First-principles data

compound, space group, method, density [g/cm³], energy above competing phases [meV/atom], cohesive energy [eV/atom], states at Fermi level [per eV per atom]
TiIr2O6, No. 58, r2SCAN, 9.18, 45, 5.69, 0.30